formula	symmetry	functional	net spin moment [Bohr magnetons per atom]
Cl₈OOs₂	P1̄, #2	HSE06+D3	0.00
BrCTh	P2₁/c, #14	r2SCAN+rVV10	0.00